DFT results

When Al8N2P4SbAs (#38) is calculated with r2SCAN-L (remark: doubtful: it includes the strain energy of another functional's geometry), the excess enthalpy over a mechanical mixture of Pmm2 Al4NP2As and Pmm2 Al4NP2Sb is 5.752 meV atom⁻¹.